Computed values

Within DFT (r2SCAN), ordered Ga0.5Al0.5P (010) in No. 26 (13.3 Å thick film) is found to have an electron affinity of 3.69 eV. Within DFT (r2SCAN), Ge11Si3 in No. 1 is found to have a lattice constant a of 3.977 Å, a lattice constant b of 6.877 Å and a lattice constant c of 11.90 Å.